[PBE+D3(BJ)] monoclinic ordered Sb2Te1.25S1.75 (Pm, no. 6): density = 5.623 g/cm³, mean distance to the nearest neighbour = 2.649 Å, lattice constant a = 11.21 Å, lattice constant b = 4.001 Å, lattice constant c = 12.09 Å, β of the conventional cell = 91.07 °
[PBEsol] MgFeClI3, freestanding sheet: work function = 4.95 eV
[GFN1-xTB (tight binding)] tetragonal Co2NiRuSi8 (P4/mmm, no. 123) (remark: doubtful: it relaxed to a cell whose proportions differ from the given one's by over 8%): transverse speed of sound in a polycrystal = 2.403 km/s, elastic Debye temperature = 330.6 K
[PBE] rock-salt ScN (Fm-3m), O substituting for N, 12.5% O: lattice constant a = 4.501 Å, mean distance from the doped site to its 6 nearest neighbours = 2.278 Å, change in volume per atom = -0.638 %
[PBEsol] orthorhombic ordered Mg0.5Cd0.5B2H8 (Cmm2, no. 35) (remark: doubtful: the cell and its end members may not have kept one structure): energy of mixing from MgB2H8 and CdB2H8 in the P42nm structure = 0.459 meV/atom
[r²SCAN+D3(BJ)] In2TeSe (P3m1), sheet, 3 layers: mean distance to the nearest neighbour = 2.741 Å, height between the outermost atoms = 22.72 Å, mean spacing of the layers = 8.647 Å
[LDA] rhombohedral PbB2GeO6 (R-3, no. 148), bismuth replacing lead, 1/4 substitution: calculated widest gap near the Fermi level = 3.108 eV, calculated gap between filled and empty levels = 0.000 eV
[PBEsol] LiNiSSe (P3m1): density of states within about 0.2 eV of the Fermi level = 0.645 states/eV per atom
[LDA] AlN (P-6m2), sheet, 4 layers: calculated band gap = 2.29 eV [experiment: bulk AlN (wurtzite, P63mc): band gap 6.2 eV (300 K, direct)]
[PBE] orthorhombic zinc silicon nitride, (100) face, 10.6 Å slab: electron affinity = 3.55 eV
[PW91] 4H-germanium (P6_3/mmc, no. 194), (0001) face, 20.0 Å thick hydrogen-passivated film (remark: doubtful: it includes the strain energy of another functional's geometry): surface energy relative to the bulk and H2 molecules = 0.240 J/m²
[rev-vdW-DF2] 1T-titanium diselenide, freestanding sheet, thickness 1 layer: work function = 5.48 eV
[r²SCAN] La4Y2O9 (C2/m), (001) surface, 8.8 Å film (remark: doubtful: it includes the strain energy of another functional's geometry): surface energy = 0.69 J/m²
[r²SCAN] orthorhombic Ni6CuAu5 (Pmm2, no. 25) (remark: doubtful): spin polarisation near the Fermi level = -56.58 %
[PBEsol] spinel lithium zinc niobate, neutral lithium-on-niobium antisite, 28 atoms per supercell: mean outward shift of the defect site's first shell of neighbours = 0.018 Å, largest shift of a host atom = 0.342 Å
[r²SCAN] hexagonal Sc6FeSb2 (P-62m, no. 189), germanium replacing antimony, 1/6 substitution: density of states within about 0.4 eV of the Fermi level = 0.866 states/eV per atom
[PBE] rhombohedral ordered Sc0.25Al0.5In0.25N (R-3m, no. 166) (remark: doubtful: it includes the strain energy of another functional's geometry): energy of mixing from Sc3InN4 and Al3InN4 in the R-3m structure = 25.53 meV/atom
[r²SCAN] CsCl-type TiFe: density of states within about 0.4 eV of the Fermi level = 0.270 states/eV per atom
[PET-OMat-S (machine-learned potential)] orthorhombic TaW (Cmme, no. 67), (010) face, 9.2 Å slab: surface energy = 2.74 J/m²
[MACE-MPA-0 (machine-learned potential)] orthorhombic WIrO4 (Cmmm, no. 65) (remark: doubtful: it relaxed to a cell whose proportions differ from the given one's by over 8%): volume = 11.7 Å³ per atom
[PBEsol] hexagonal CoCu (P-6m2, no. 187), (11-20) face, 5.0 Å slab: net magnetic moment = 0.90 μB per atom
[PBEsol] ThSi2-type barium digermanide (I4_1/amd, no. 141), (110) face, 8.4 Å slab: density of states within about 0.2 eV of the Fermi level = 0.428 states/eV per atom
[HSE06@PBE] Ge2PBr (Pmn21), sheet, 1 layer: electron affinity = 4.00 eV
[PBE] HfNi2Sb (P63/mmc), (10-10) surface, 7.3 Å film: mean distance to the nearest neighbour = 2.451 Å, distance between the film's outermost nuclei = 5.661 Å, shortest distance between two atoms = 2.340 Å